First-principles data

Q: What does r²SCAN+rVV10 give for Li₄Rh₈SbTe₃ in No. 221?
A: The shear modulus is 56 GPa and the Young's modulus is 150 GPa.

Task: estimate the r²SCAN+rVV10 result for Au₅Pb in No. 189.
Answer: density 16.69 g/cm³, energy above competing phases 50 meV/atom, cohesive energy 3.67 eV/atom and states at Fermi level 0.35 per eV per atom